PBE0-D3(BJ)//ωB97X-D3(BJ) gives the gas-phase dissociative ionization e⁻ + Si(O)MeCl → SiMeCl + O⁺ + 2 e⁻ (remark: not checked against measurements) a thermochemical threshold at 0 K of 19.85 eV.
optB88-vdW//rev-vdW-DF2 predicts that Al(iPr-amd)(CH3)2 adsorbed on Cu(111) (iPr-amd: N,N'-diisopropylacetamidinate) (remark: the same calculation in rev-vdW-DF2 missed its lab check on binding energies) has an adsorption Gibbs free energy ΔG_ads(T, p) at T = 200 °C and p = 10 Pa, harmonic approximation of 0.25 eV, an adsorption Gibbs free energy ΔG_ads(T, p) at T = 300 °C and p = 10 Pa, harmonic approximation of 0.54 eV and an adsorption Gibbs free energy ΔG_ads(T, p) at T = 400 °C and p = 10 Pa, harmonic approximation of 0.83 eV.
rev-vdW-DF2 gives the reaction Ni(Me-amd)2(g) → Ni(s) + 2 CH3NCCH2(g) + 2 HCN(g) + 3 H2(g) (Me-amd: N,N'-dimethylacetamidinate) (remark: this method missed its lab check, putting depositions too far uphill) a ΔEel for the reaction of 6.20 eV, a Gibbs free energy of reaction at 200 °C and 1 bar partial pressure of each gas of 1.07 eV, a Gibbs free energy of reaction at 300 °C and 1 bar partial pressure of each gas of 0.20 eV and a Gibbs free energy of reaction at 400 °C and 1 bar partial pressure of each gas of -0.68 eV.
ωB97M-V//ωB97X-D3(BJ) predicts that the gas-phase dissociation Zr(NMe2)2⁺ → Zr(NMe2) + NMe2⁺ (remark: not checked against measurements; a ground state's spin is unsure; the ion is taken intact, though it has a lower isomer) has a dissociation energy at 0 K of 7.09 eV.
r2SCAN+rVV10 predicts that Al-doped 180° (100) domain wall (Al on the Hf site) in the polar orthorhombic Pca2_1 phase of Hf₀.₅Zr₀.₅O₂ (with the tetragonal pattern kept and the polar layers in register, cations ordered in planes that alternate along c, charge -1, defect at (0, 0, 0) of the non-polar parent's cell, one defect per 51 Å² of wall, wall moving with oxygen staying in its cation tetrahedron) (remark: not checked against measurements; depends on the cell's width) has a domain-wall motion barrier without the defect, for the same wall area of 0.281 eV.
r2SCAN+rVV10//rev-vdW-DF2 predicts that CH₃CNHCH₂(ads) → CH₃CNCH₂(ads) + H(ads) on NiSi(111) with mixed Ni/Si termination (remark: the same calculation in rev-vdW-DF2 missed its lab check) has a forward activation barrier from the adsorbed reactant of 1.03 eV.
HSE06 + Boltzmann transport with a constant relaxation time gives cubic Ru₃ScC (Pm3̄m) (r2SCAN structure) (remark: the same calculation in r2SCAN missed its lab check on Hall coefficients for a constant mean free path) an ordinary Hall effect (OHE) coefficient at 295 K (weak field, negative for electrons) of 2.36 ×10⁻¹⁰ m³/C.
r2SCAN+rVV10//rev-vdW-DF2 predicts that the reaction CH2NH* → CH2* + NH* on Si-terminated tetragonal WSi2(112) (remark: not checked against measurements; the surface itself rearranges) has a reaction energy with each species adsorbed separately of -0.66 eV.
scalar-relativistic MP2 gives an isolated neutral C–Cr atom pair (lowest electronic state found, relative to the separate atoms) (remark: not checked against measurements) an interaction energy ΔE_int at 0.8 Å of 54.37 eV, an interaction energy ΔE_int at 0.9 Å of 28.40 eV, an interaction energy ΔE_int at 1 Å of 14.03 eV, an interaction energy ΔE_int at 1.1 Å of 5.919 eV, an interaction energy ΔE_int at 1.2 Å of 1.237 eV and an interaction energy ΔE_int at 1.3 Å of -1.255 eV.
r2SCAN+rVV10 predicts that the reaction O-SiH2(NEt2)* + NH2 → O-SiH(NEt2)* + NH3 (hydrogen abstraction by a radical; following O-H* + SiH2(NEt2)2 → O-SiH2(NEt2)* + HNEt2; the grafted Si is bonded to one O of the surface) on SiO₂(101) (α-cristobalite, 4.9 single silanols/nm²) (1.63 nm² cell) has a ΔZPE‡ relative to the adsorbed pre-reaction complex of -0.03 eV, a ZPE(TS) − ZPE(separated reactants) of 0.06 eV and a change in zero-point energy from isolated reactants to isolated products of 0.15 eV.
harmonic transition-state theory on RPBE//rev-vdW-DF2 gives RuO₃(OH)* → RuO₄* + H* on Ru(101̄5) a log10 of the forward rate constant in s⁻¹ at 200 °C of 3.3, a log10 of the forward rate constant in s⁻¹ at 300 °C of 5.0, a log10 of the forward rate constant in s⁻¹ at 400 °C of 6.2 and a common logarithm of the rate constant of the back reaction in s⁻¹ per site, at 300 °C and unit coverages of 3.2.
HISS gives Na on Hf's site in monoclinic HfO2 (P21/c) (net spin 1 μB at charge 0 and 0 μB at charge -1, in a metastable form at charge 0) (remark: the host also self-traps holes; from an extrapolated curve; such barriers missed their lab check, and real ones can be far lower) a hole capture barrier Eb (classical, CCD, initial charge state q = -1) of 0.00 eV.
r2SCAN+rVV10 gives a free-standing θ-Al₂O₃(001) slab (C2/m) with 6 cation layers (indexed on a 11.8 × 2.9 × 5.6 Å cell, 2×1 cell, with 5 H2O taken up on each face per 34 Å² cell) (remark: not checked against measurements; some molecules are loosely bound and turn easily; sensitive to the arrangement of H; the k-mesh can miss a band edge) a bulk-referenced electron affinity (average of the two surfaces) of 0.86 eV.
r²SCAN gives a free-standing 1.29 nm thick (100) film of NiAl (Pm-3m) (9 atomic layers, both faces Al-terminated, with 6.1 Cl atoms/nm² adsorbed in an ordered layer on the top face, 300 K, current along [010]) (remark: not checked against measurements) a ballistic conductance per unit width for a Fermi level shift of -0.2 eV of 14.7 G₀/nm, a ballistic conductance per unit width for a Fermi level shift of -0.1 eV of 13.8 G₀/nm, a ballistic conductance per unit width for a Fermi level shift of +0.1 eV of 15.0 G₀/nm and a ballistic conductance per unit width for a Fermi level shift of +0.2 eV of 14.3 G₀/nm.
rev-vdW-DF2 predicts that the reaction SiN(CH3)2* + H* → HN(CH3)2* + Si* on Si-terminated hexagonal MoSi2(10-11) (remark: not checked against measurements) has a reaction energy with each species adsorbed separately of 0.28 eV.
r²SCAN gives an O atom (neighbours Ga at 1.85 Å (which has 3 O), Ga at 1.93 Å (4 O), Ga at 1.94 Å (4 O); 3.0 Å from the defect) at an O vacancy (charge +1; the missing O was bonded to 1 In and 2 Ga; nearest metals Ga at 1.8 Å, Ga at 2.0 Å, In at 2.5 Å, In at 3.2 Å and Ga at 3.7 Å) in amorphous InGaZnO4 (cooled at 3 K/ps) (remark: not checked against measurements; a learned potential made the glass; this form is never the stable one in HSE06) an isotropic hyperfine interaction constant of the ¹⁷O nucleus of -39.5 MHz, a smallest-magnitude principal value of the ¹⁷O hyperfine tensor of -29.4 MHz, an intermediate-magnitude principal value of the ¹⁷O hyperfine tensor of -29.9 MHz and a largest-magnitude ¹⁷O A-tensor principal component of -59.3 MHz.
r2SCAN with HSE06 band edges gives phosphorus replacing hafnium (P_Hf) in triclinic ordered Hf₀.₅Zr₀.₅O₂ (P1̄) (an ordered alloy, in the growth that favours it most, with chemical potentials relative to the elements of 0 eV for P and -4.33 eV for Hf) (remark: not checked against measurements) a formation energy (charge +1, Fermi level at VBM) of -0.39 eV, a formation energy (charge 0, Fermi level at VBM) of 3.19 eV, a formation energy (charge -1, Fermi level at VBM) of 5.94 eV and a defect formation energy E^f for a mid-gap Fermi level of 2.30 eV.
LDA gives rs-AlN with 8.33 cation% Ca and 4.17 cation% V (stress-free, one quasi-random Al42Ca4V2N48 cell) (remark: the same calculation in r2SCAN+rVV10 missed its lab check) a relative energy with respect to the wurtzite phase of 220.5 meV per formula unit.
GGA-PBEsol predicts that a single Mo adatom at a close-packed step on Mo(110) with Ti in every other edge site (remark: the adatom is metastable, as it's lower once it enters or rearranges the surface; the added element's arrangement is assumed) has a closest Mo contact distance at the base of the step of 2.38 Å, a Bader charge at the step's foot of -0.22 e and a magnitude of the Hirshfeld spin moment at the step's foot of 0.00 Bohr magnetons.
PBEsol on rescaled r2SCAN geometries predicts that a free-standing 0.47 nm thick (110) film of Ta (Im-3m) (2 atomic layers, 300 K, current along [001]) (remark: not checked against measurements) has a width-normalized ballistic conductance of 13.6 G₀/nm, a ballistic conductance per unit cross-sectional area of 2.27 ×10¹⁵ S/m², a ballistic conductance per area normalized to the bulk value of 1.23 and a conductivity relative to bulk at the same constant relaxation time of 1.20.
LDA gives anatase TiO2 with 2 La for Ti and 2 Cl for O in 8 formula units (lowest arrangement found, stress-free, space group P-1, the ideal anatase cell's axes a ≤ b, single domain at 0 K and fixed strain) (remark: the same calculation in r2SCAN+rVV10 missed its lab check; the anatase cell is probably only metastable; the anatase cell is partly reconstructed) an average static permittivity ⟨εs⟩ of 17.3, a static εr (E ∥ a) of 15.1, a static permittivity εb of 20.7 and a c-axis static dielectric constant of 16.1.
r2SCAN+rVV10 predicts that a free-standing (110) film of 14 cation layers cut from zinc blende (F-43m) ZnO (indexed on a 4.5 × 4.5 × 4.5 Å cell, bare) (remark: not checked against measurements; the k-mesh can miss a band edge) has an IP (average of both sides) of 6.11 eV, an Eea averaged over the two sides of 4.91 eV and a calculated band-gap energy (counting any surface states) of 1.20 eV.
r2SCAN+rVV10//rev-vdW-DF2 gives SiH₃I* -> SiH₂I* + H* on IrSi(011) with Si termination, in the b < a < c setting (remark: the same calculation in rev-vdW-DF2 missed its lab check; the saddle has no imaginary mode on a rigid slab; it probably has a faster way to split; the saddle is mainly another motion than the bond's breaking) a forward activation barrier from the adsorbed reactant of 0.02 eV and an apparent activation barrier, referenced to the gas-phase reactant of -0.66 eV.
r2SCAN on r2SCAN+rVV10 geometries predicts that a Hf atom (bonded to 4 F, and to 2 Cl of the surface) of intact adsorbed HfF4 on dimerized Si(100) (2×1) with a monolayer of Cl, one on each dimer atom (coverage 0.85 per nm²) (remark: at best metastable, as a reacted form is lower) has an atoms-in-molecules (AIM) charge on Hf in the ground state of 2.69 e.